Calculated properties

[r²SCAN+rVV10] clean Rh(111) surface, surface Rh atom (bonded to 9 Rh, and to N and Si of the adsorbate; 0.1 Å above the adsorbate-free surface's top heavy atom) beside reacted SiH2(NMe2)2 (split into C4H12N2Si (on Rh) and 2 × H (on Rh)), θ = 1.01 nm⁻² (remark: other products may be lower): minimum Rh–Rh bond length = 2.66 Å, longest Rh–Rh bond = 2.76 Å, Rh–N bond length to the adsorbate = 2.20 Å, Rh–Si bond length to the adsorbate = 2.61 Å